Simulation summary

hexagonal Ga3In5Mg3 (space group P-62m) by r²SCAN -> resistivity times mean free path along worst axis 13.2 ×10⁻¹⁶ Ω m²
hexagonal AlCu3Mg2 (space group P6_3/mmc) by r²SCAN -> interband ε2 (0.5 eV) 85, interband ε2 (0.75 eV) 60, interband ε2 (1 eV) 49, interband ε2 (1.25 eV) 41, interband ε2 (1.5 eV) 24, interband ε2 (2 eV) 26
tetragonal Ga8CoTb2 (space group P4/mmm) by r²SCAN (remark: metallic, and in good metals electrons carry most of the heat) -> bulk over shear modulus 1.56, longitudinal sound speed 4.50 km/s, transverse sound speed 2.65 km/s, mean sound speed 2.93 km/s, Debye temperature 335 K, minimum lattice thermal conductivity 0.80 W/(m K)
tetragonal Zn5RuNi2Mg2 (space group P4/mbm) by r²SCAN -> electrons per atom (filled shells, Ni 3d) 9.1, band centre from the Fermi level (filled shells, Ni 3d) -1.89 eV, electrons per atom (filled shells, Ru 4d) 7.9, band centre from the Fermi level (filled shells, Ru 4d) -2.15 eV, electrons per atom (filled shells, Zn 3d) 10, band centre from the Fermi level (filled shells, Zn 3d) -7.54 eV
tetragonal CrFeSr2AsO3 (space group P4/nmm) by HSE06 -> calculated band gap 1.19 eV
monoclinic BaW2O12P2 (space group P2_1/c) by r²SCAN -> shear modulus 41.9 GPa, Young's modulus 104 GPa, Poisson ratio 0.24, density 5.46 g/cm³, hydrostatic bulk modulus 61.7 GPa, universal anisotropy index 1.7
cubic FeK2IO6 (space group Fm-3m) by r²SCAN -> distance to the next valence band of its spin 0.05 eV
Al2(SeO4)3 (space group R-3) by r²SCAN -> nearest neighbours (Se–O) 1.62 Å, nearest neighbours (Al–O) 1.88 Å
sibirskite (CaBO3H) by r²SCAN -> distance to the next valence band 0.01 eV
orthorhombic K2Se3 (space group Cmc2_1) by r²SCAN+rVV10 shifted to the HSE06 gap -> calculated onset above band gap 0.13 eV, onset of direct absorption at 10 per μm 1.97 eV, direct absorption at 589 nm 14 per μm, efficiency of an ideal solar cell 0.5 μm thick by direct absorption 26.7 %
hexagonal SnInZr6 (space group P-6m2) by r²SCAN -> interband ε2 (3 eV) 14, interband ε2 (5 eV) 7.3
cubic SnRhCoMg (space group F-43m) by r²SCAN -> elastic constant (C11) 195 GPa, elastic constant (C12) 103 GPa, elastic constant (C44) 94.6 GPa
triclinic C17H14FeO3 (space group P-1) by r²SCAN+rVV10 -> electrons per atom (filled shells, O 2p) 4.4, band centre from the valence band top (filled shells, O 2p) -6.58 eV
orthorhombic Sn2InAuBa (space group Imm2) by r²SCAN -> reflectance (450 nm) 60 %, reflectance (550 nm) 58 %, reflectance (633 nm) 56 %, reflectance (650 nm) 56 %
tetragonal EuSb2O4Cl (space group P4/mmm), Mössbauer hyperfine parameters of 151Eu by r²SCAN -> isomer shift against EuF3 (Eu) 1.7 mm/s
Fe3GaAl (space group R-3m) by r²SCAN -> density 6.43 g/cm³
La2Pd6Ge (space group R-3m) by r²SCAN -> nearest neighbours (Pd–Ge) 2.50 Å, nearest neighbours (La–Pd) 2.97 Å
tetragonal ZnAg2Sc (space group I-4m2) by r²SCAN -> wavelength (dip in reflectance) 400 nm, reflectance (dip in reflectance) 37 %
tetragonal NiCs2Br5 (space group I4mm) by r²SCAN+U+rVV10 shifted to the HSE06 gap -> refractive index at 589 nm (across c) 1.24, refractive index at 589 nm (along c) 1.61
Sr5Cu3 (space group I4/mcm) by r²SCAN -> states at the Fermi level per eV per atom of its element (Sr 4d) 0.57, states at the Fermi level per eV per atom of its element (Cu 3d) 0.046
SrPd3Au2 (space group P6/mmm) by r²SCAN (remark: metallic, and in good metals electrons carry most of the heat) -> electronic thermal conductivity by Wiedemann Franz at 300 K 45 W/(m K), bulk over shear modulus 2.50, longitudinal sound speed 3.93 km/s, transverse sound speed 2.01 km/s, mean sound speed 2.25 km/s, Debye temperature 248 K, minimum lattice thermal conductivity 0.61 W/(m K)
monoclinic HgCeK2S4 (space group P2/m) by r²SCAN+rVV10 -> distance to the next valence band 0.58 eV
tetragonal Cu2Y5Te (space group I4/mcm) by r²SCAN -> states at the Fermi level 0.57 per eV per atom
monoclinic TaCo2Sr3O9 (space group C2) by r²SCAN+U -> nearest neighbours (Co–O) 1.78 Å, nearest neighbours (Ta–O) 1.93 Å, nearest neighbours (Sr–O) 2.57 Å